crystal & space group & case & theory & remark & result & expt. \\
\hline
tetragonal ordered InP$_{0.6}$Sb$_{0.4}$ & I$\bar{4}$m2, #119 & - & PET-OMAD-S (machine-learned potential) & - & Hill-averaged shear modulus G$_H$ 22.71 GPa; Young's modulus (Voigt–Reuss–Hill average) 59.71 GPa; elastic stiffness coefficient c$_{11}$ 89.73 GPa; elastic stiffness coefficient c$_{12}$ 27.22 GPa; elastic stiffness coefficient c$_{13}$ 44.17 GPa; elastic stiffness coefficient c$_{33}$ 71.91 GPa & - \\
trigonal TaNb$_2$C$_3$(10$\bar{1}$0) surface & P$\bar{3}$m1, #164 & 8.2 Å slab & PBE & doubtful: it includes the strain energy of another functional's geometry & specific surface energy 3.19 J m⁻² & - \\
cubic ScNi$_2$ & Fd$\bar{3}$m, #227 & - & LDA & - & electronic density of states near the Fermi level (within about 0.4 eV) 0.822 states/eV per atom & - \\
tetragonal ordered Mg$_2$Si$_{0.5}$Ge$_{0.5}$(101) surface & P4/mmm, #123 & 7.2 Å slab & LDA & - & ⟨d$_{NN}$⟩ 2.679 Å; slab thickness between the outermost nuclei 5.085 Å; shortest interatomic distance 2.645 Å & - \\
trigonal HfSnS$_2$Se$_2$ & P3m1, #156 & indium at the tin position (In$_{\mathrm{Sn}}$), 1 of 4 replaced & MACE-MPA-0 (machine-learned potential) & doubtful: it includes the strain energy of another functional's geometry & substitution energy 0.27 eV & - \\
rhombohedral ordered Cd$_{0.5}$Zn$_{0.5}$S & R3m, #160 & - & LDA & - & calculated E$_g$^dir 1.133 eV & - \\
Be5O4S & R3m & neutral Be vacancy (site 1 of 5), 40-atom cell, from the pure elements & MACE-MPA-0 (machine-learned potential) & - & E$_{form}$ 4.42 eV & - \\
AlGa2Nb3N8 & Pm & - & PBE & - & mean atomic volume 14.1 Å^3/atom & - \\
LiF & Fm-3m & (001) surface, 22.0 Å film & rSCAN & doubtful: it includes the strain energy of another functional's geometry & specific surface energy 0.45 J m⁻² & LiF (Fm-3m): surface energy = 0.34 J/m² (single crystal, solid-vapour) \\
monoclinic Hf$_4$Zr$_2$C$_3$N$_3$ & Cm, #8 & - & PBE & - & electronic density of states near the Fermi level (within about 0.4 eV) 0.234 states/eV per atom & - \\
trigonal PbSn$_2$SSe$_2$(10$\bar{1}$0) surface & P$\bar{3}$m1, #164 & 10.9 Å slab & PET-OMat-S (machine-learned potential) & - & specific surface energy 0.28 J m⁻² & - \\
rhombohedral NaLiTaNbO$_6$ & R3, #146 & - & rSCAN & doubtful: it includes the strain energy of another functional's geometry & ΔH$_f$ -2.84 eV per atom & - \\
wurtzite InSb(11$\bar{2}$0) surface & - & 6.9 Å slab & HSE06 & - & ionization potential 5.29 eV & InSb (F-43m): ionisation energy = 4.9 eV \\
sinoite (Si$_2$N$_2$O) & - & carbon at the nitrogen position (C$_{\mathrm{N}}$), 1 of 16 replaced & PBE & - & net spin magnetic moment per cell 1 Bohr magnetons; highest spin moment of any atom 0.389 Bohr magnetons & - \\
hexagonal LaCu$_2$(11$\bar{2}$0) surface & P6/mmm, #191 & 6.4 Å slab & PBEsol & - & ⟨d$_{NN}$⟩ 2.611 Å; slab thickness between the outermost nuclei 4.130 Å; shortest interatomic distance 2.407 Å & - \\
L12 TaCo3 & Pm-3m & (111) surface, 6.2 Å film & r2SCAN & - & work function 5.04 eV & - \\
monoclinic Zn$_3$S$_2$Se(010) surface & Cc, #9 & 11.4 Å slab & PBE+D3 & - & conduction band minimum below the vacuum level 3.48 eV & - \\
orthorhombic ordered W$_{0.5}$Mo$_{0.5}$N(100) surface & Imm2, #44 & 4.3 Å slab & PBE & - & electronic density of states near the Fermi level (within about 0.2 eV) 0.692 states/eV per atom & - \\
orthorhombic Cs$_2$CuNbSe$_4$ & Fddd, #70 & zinc at the copper position (Zn$_{\mathrm{Cu}}$), Zn doping level: 25% & HSEsol & - & calculated largest E$_g$ near the Fermi energy 1.739 eV; calculated energy gap between occupied and unoccupied states 0.471 eV; net spin magnetic moment per cell 1 Bohr magnetons; highest spin moment of any atom 0.314 Bohr magnetons & - \\
NbW3Mo3 & R3m & neutral Nb vacancy, 28-atom cell & PBEsol & - & electronic density of states near the Fermi level (within about 0.4 eV) 0.550 states/eV per atom & - \\
cubic Mo$_6$PtAl & Pm$\bar{3}$, #200 & neutral platinum monovacancy (V$_{\mathrm{Pt}}$), 32-atom supercell & PBE & - & electronic density of states near the Fermi level (within about 0.4 eV) 0.792 states/eV per atom & - \\
Ni2GeSi & P21/m & (010) surface, 8.4 Å film & LDA & doubtful: it includes the strain energy of another functional's geometry & specific surface energy 2.06 J m⁻² & - \\
LiNbO3-type MgSiO$_3$ & - & neutral silicon monovacancy (V$_{\mathrm{Si}}$), 40-atom supercell & LDA & - & net spin magnetic moment per cell 4 Bohr magnetons; highest spin moment of any atom 0.461 Bohr magnetons & - \\
monoclinic Hf$_2$TiVO$_8$ & Pm, #6 & neutral hafnium monovacancy (v$_{\mathrm{Hf}}$) (site 2 of 2), 24-atom supercell, elemental reference states & PBE & - & E$_{form}$ 12.61 eV & - \\
tetragonal CoCu$_2$(100) surface & I4/mmm, #139 & 4.9 Å slab & PBE & - & electronic density of states near the Fermi level (within about 0.2 eV) 0.768 states/eV per atom; spin polarization near E$_F$ -53.86 %; highest spin moment of any atom 1.828 Bohr magnetons & - \\
LiAg & I41/amd & - & SCAN & - & calculated VBM–CBM gap 0.00 eV & - \\
trigonal ordered Hf$_{0.5}$Zr$_{0.5}$Se$_2$ & P$\bar{3}$m1, #164 & bromine at the selenium position (Br$_{\mathrm{Se}}$) (next to 3 Zr), 25% Br doping, +1.5% biaxial strain in the (0001) plane & rev-vdW-DF2 & doubtful & net spin magnetic moment per cell 0.364 Bohr magnetons; highest spin moment of any atom 0.166 Bohr magnetons & - \\
monoclinic TaWSe$_4$ & C2/m, #12 & - & LDA & doubtful & electronic density of states near the Fermi level (within about 0.4 eV) 0.455 states/eV per atom & - \\
SrRu2As2 & I4/mmm & (100) surface, 8.3 Å film & LDA & - & electronic density of states near the Fermi level (within about 0.2 eV) 0.783 states/eV per atom & - \\
monoclinic ordered Si$_{0.5}$Sn$_{0.5}$ & Cm, #8 & neutral silicon monovacancy (V$_{\mathrm{Si}}$) (site 2 of 5), Sn-rich limit, 30-atom supercell & PBEsol & - & E$_{form}$ 1.89 eV & - \\
trigonal Ti$_2$NbCN$_2$(10$\bar{1}$0) surface & P$\bar{3}$m1, #164 & 5.3 Å slab & PBEsol & - & work function 3.96 eV & - \\
orthorhombic ordered PtGe$_{0.5}$Si$_{0.5}$(100) surface & Pmn2$_1$, #31 & 3.7 Å slab & PBE & - & electronic density of states near the Fermi level (within about 0.2 eV) 0.488 states/eV per atom & - \\